Calculated properties

Ca₂ScTaO₆ (space group P4/mmm, No. 123) by PBEsol (remark: doubtful) -> harmonic average of the effective mass of holes over crystal directions 0.714 m0
anatase TiO₂ (space group I4₁/amd, No. 141), -2% biaxial strain parallel to (100) by GFN1-xTB (tight binding) (remark: doubtful) -> harmonic average of the effective mass of holes over crystal directions 1.091 m0; vs observed: unstrained TiO2 (anatase, I41/amd): hole mass = 0.8 m_e
SbFeNi2O6 (space group R3) by PBE -> atomic volume 10 Å3/atom
SbInSe₂Te, free-standing 2D crystal, +0.5% in-plane biaxial strain by PBE+D3 -> ΔE vs. the undeformed cell 0.409 meV/atom, mean in-plane stress (σxx + σyy)/2 (negative in compression) 0.434 N/m
NaLiS2 (space group P63/mmc) by PET-OMAD-S (machine-learned potential) -> lowest optical phonon frequency at Γ (imaginary shown as negative) -44.84 cm⁻¹
vacancy-ordered double perovskite K₂SeBr₆ by HSE06@PBE -> computed lowest direct band-gap energy E_dir 2.799 eV
HgMgSeTe (space group R3m, No. 160) by PBE -> heat of formation -0.6 eV/atom
Ta₄WVC₆ (space group P3m1, No. 156) by PET-OMAD-S (machine-learned potential) (remark: without LO-TO splitting) -> highest Γ-point phonon frequency 708 cm⁻¹
Sc6AlN7 (space group C2/m) by SevenNet-l3i5 (machine-learned potential) -> G_Hill 136.8 GPa, VRH Young's modulus 335.4 GPa, Poisson's ratio from the Hill-averaged bulk and shear moduli 0.226, longitudinal wave velocity of the polycrystalline aggregate 9.582 km s⁻¹, polycrystalline transverse sound velocity 5.704 km s⁻¹, Debye temperature from elastic wave velocities 841.9 K
FePtNi (space group P3m1, No. 156), -1.5% biaxial strain parallel to (0001) by EAM (force field) -> ΔE vs. the undeformed cell 5.917 meV/atom, average in-plane stress (tensile positive) -5.372 GPa
bcc Nb by WC -> B0 182 GPa; vs observed: bulk modulus = 170 GPa (polycrystal, 293 K)
Zr₂P₃I₃ (space group Pm, No. 6) by RPBE (remark: doubtful: it includes the strain energy of another functional's geometry) -> heat of formation -0.4 eV/atom